First-principles data

Crystal, Space group, Method, Result
Cu₂In₃Sr, No. 63, r²SCAN, interband ε2 at 0.5 eV 46; interband ε2 at 0.75 eV 28; interband ε2 at 1 eV 40; interband ε2 at 1.25 eV 41; interband ε2 at 1.5 eV 36; interband ε2 at 2 eV 29
PtBi2, Pnnm, r²SCAN+rVV10, interband ε2 at 0.5 eV 32; interband ε2 at 0.75 eV 42; interband ε2 at 1 eV 36; interband ε2 at 1.25 eV 31; interband ε2 at 1.5 eV 32; interband ε2 at 2 eV 30
PSe₄Y₅, No. 139, r²SCAN, interband ε2 at 3 eV 2.7; interband ε2 at 5 eV 7.4
ordered La₂AsTe₀.₅Se₀.₅, No. 10, r²SCAN+rVV10, interband ε2 at 0.5 eV 9.0; interband ε2 at 0.75 eV 4.2; interband ε2 at 1 eV 1.7; interband ε2 at 1.25 eV 0.82; interband ε2 at 1.5 eV 0.57; interband ε2 at 2 eV 1.4